DFT results

## one Ti atom on free-standing monolayer h-BN with a divacancy
RPBE on r²SCAN+rVV10 geometries results
remark: the same calculation in r2SCAN+rVV10 missed its lab check
binding energy (at its deepest site, against the free atom, positive if bound): 8.05 eV
energy relative to the free atom (at the transition state for passing through): -7.37 eV
energy relative to an adatom on the pristine sheet (at its deepest site): -7.68 eV
energy relative to an adatom on the pristine sheet (at the transition state for passing through): -7.00 eV

## Cu (Fm-3m), B-P pair (interstitial B and P on Cu's site), 108-site supercell, 4.03 Å apart, sharing 1 host neighbour, B beside 6 Cu
PBEsol on rescaled r²SCAN geometries results
remark: not checked against measurements; the lone B has another site of nearly the same energy
binding energy (positive if they attract): 0.018 eV

## Ir (Fm-3m, cubic), Ti_Ir + C_i defect complex, 108-site cell, d_pair = 3.39 Å, 3 host neighbors in common, CN(C–Ir) = 6
r2SCAN results
remark: not checked against measurements; the interaction reaches far, so further shells and periodic images may matter
binding energy (positive if they attract): 0.147 eV

## one Al atom on free-standing pristine monolayer 1H-MoTe2
rev-vdW-DF2 on r²SCAN+rVV10 geometries results
remark: the same calculation in r2SCAN+rVV10 missed its lab check
binding energy (at its deepest site, against the free atom, positive if bound): 1.57 eV
energy relative to the free atom (at the transition state for passing through): 0.27 eV

## single Bi atom on freestanding 1T-PtSe₂ monolayer with one Se vacancy in the top Se layer
r²SCAN+rVV10 results
remark: this method missed its lab check; may not be converged
binding energy (at its deepest site, against the free atom, positive if bound): 3.56 eV
energy relative to the free atom (at the transition state for passing through): -0.22 eV
energy relative to bulk Bi (at its deepest site): -1.02 eV
energy relative to bulk Bi (at the transition state for passing through): 2.32 eV
energy relative to an adatom on the pristine sheet (at its deepest site): -2.78 eV
energy relative to an adatom on the pristine sheet (at the transition state for passing through): 0.55 eV

## single V atom on free-standing graphene with an O-doped divacancy (4 rim C atoms replaced by O)
HSE06+rVV10 on r²SCAN+rVV10 geometries results
remark: the same calculation in r2SCAN+rVV10 missed its lab check
binding energy (at its deepest site, against the free atom, positive if bound): 2.20 eV
energy relative to the free atom (at the transition state for passing through): -1.73 eV
energy relative to an adatom on the pristine sheet (at its deepest site): -1.44 eV
energy relative to an adatom on the pristine sheet (at the transition state for passing through): -0.97 eV

## lone K atom on free-standing graphene with a six-atom hole made by deleting a single ring
rev-vdW-DF2 on r²SCAN+rVV10 geometries results
remark: the same calculation in r2SCAN+rVV10 missed its lab check
binding energy (at its deepest site, against the free atom, positive if bound): 3.34 eV
energy relative to the free atom (at the transition state for passing through): -3.21 eV
energy relative to an adatom on the pristine sheet (at its deepest site): -2.09 eV
energy relative to an adatom on the pristine sheet (at the transition state for passing through): -1.96 eV

## one Au atom on free-standing monolayer 1H-WSe2 with one Se vacancy in the upper face
RPBE on r²SCAN+rVV10 geometries results
remark: the same calculation in r2SCAN+rVV10 missed its lab check
binding energy (at its deepest site, against the free atom, positive if bound): 1.79 eV
energy relative to the free atom (at the transition state for passing through): 3.56 eV
energy relative to an adatom on the pristine sheet (at its deepest site): -1.53 eV
energy relative to an adatom on the pristine sheet (at the transition state for passing through): 3.81 eV

## Sr adatom on free-standing graphene with a 21.8° tilt grain boundary of pentagon-heptagon pairs
r²SCAN+rVV10 results
remark: this method missed its lab check
binding energy (at its deepest site, against the free atom, positive if bound): 2.10 eV
energy relative to the free atom (at the transition state for passing through): 9.71 eV
energy relative to bulk Sr (at its deepest site): -0.12 eV
energy relative to bulk Sr (at the transition state for passing through): 11.69 eV
energy relative to an adatom on the pristine sheet (at its deepest site): -0.84 eV
energy relative to an adatom on the pristine sheet (at the transition state for passing through): 10.97 eV

## InSe monolayer, free-standing, with one top-side Se point vacancy and one Bi atom
HSE06+rVV10 on r²SCAN+rVV10 geometries results
remark: the same calculation in r2SCAN+rVV10 missed its lab check
binding energy (at its deepest site, against the free atom, positive if bound): 2.77 eV
energy relative to an adatom on the pristine sheet (at its deepest site): -2.44 eV

## one Li atom on suspended single-layer 1H-WS₂ containing one W vacancy
RPBE on r²SCAN+rVV10 geometries results
remark: the same calculation in r2SCAN+rVV10 missed its lab check
binding energy (at its deepest site, against the free atom, positive if bound): 3.86 eV
energy relative to the free atom (at the transition state for passing through): -3.11 eV
energy relative to an adatom on the pristine sheet (at its deepest site): -2.92 eV
energy relative to an adatom on the pristine sheet (at the transition state for passing through): -2.16 eV

## isolated Li atom on defective free-standing ML 1H-TaS₂ (one V_S, upper S sublayer)
r²SCAN+rVV10 on rev-vdW-DF2 geometries results
remark: this method missed its lab check; noisy, as this method makes the sheet falsely magnetic
binding energy (at its deepest site, against the free atom, positive if bound): 3.42 eV
energy relative to the free atom (at the transition state for passing through): 0.44 eV
energy relative to an adatom on the pristine sheet (at its deepest site): 0.10 eV
energy relative to an adatom on the pristine sheet (at the transition state for passing through): 3.96 eV

## one K atom on free-standing pristine monolayer 1T-HfSe2
r²SCAN+rVV10 results
remark: this method missed its lab check
binding energy (at its deepest site, against the free atom, positive if bound): 2.67 eV
energy relative to bulk K (at its deepest site): -1.74 eV

## one Pd atom on unsupported monolayer h-BN with a hole formed by removing one N and its three neighbours, its 6 rim atoms replaced with O
HSE06+rVV10 on r²SCAN+rVV10 geometries results
remark: the same calculation in r2SCAN+rVV10 missed its lab check; a site away from the opening is lower
binding energy (at its deepest site, against the free atom, positive if bound): 0.41 eV
energy relative to an adatom on the pristine sheet (at its deepest site): 0.58 eV

## individual Ni atom on a free-standing 1H-MoS₂ monolayer in which O occupies one S site of the upper S plane
rev-vdW-DF2 on r²SCAN+rVV10 geometries results
remark: the same calculation in r2SCAN+rVV10 missed its lab check
binding energy (at its deepest site, against the free atom, positive if bound): 3.41 eV
energy relative to the free atom (at the transition state for passing through): 0.78 eV
energy relative to an adatom on the pristine sheet (at its deepest site): 0.01 eV
energy relative to an adatom on the pristine sheet (at the transition state for passing through): 4.21 eV

## isolated Mg atom on defective free-standing ML 1H-MoSe₂ (one V_Se, upper Se sublayer)
r²SCAN+rVV10 results
remark: this method missed its lab check
binding energy (at its deepest site, against the free atom, positive if bound): 2.04 eV
energy relative to the free atom (at the transition state for passing through): 2.14 eV
energy relative to bulk Mg (at its deepest site): -0.22 eV
energy relative to bulk Mg (at the transition state for passing through): 3.95 eV
energy relative to an adatom on the pristine sheet (at its deepest site): -1.61 eV
energy relative to an adatom on the pristine sheet (at the transition state for passing through): 2.56 eV